Simulation summary

YAgCr2O8 (I-4) was studied in r2SCAN, where its elastic stiffness C16 equals 11.2 GPa.
The 119Sn Mössbauer parameters of Ag2CdSnSe3S (Cm) was studied in r²SCAN+rVV10, where its isomeric shift of Sn referred to CaSnO3 or SnO2 equals 1.62 mm/s, its nuclear quadrupole splitting of Sn equals 0.06 mm/s, its zz component of the Sn electric-field-gradient tensor in its principal axis system equals -0.66 ×10²¹ V/m² and its EFG asymmetry parameter η at the Sn site equals 0.68.